First-principles data

Q: What does PBEsol give for AuInPd (P6₃/mmc, No. 194)?
A: The calculated energy band gap is 0.0 eV.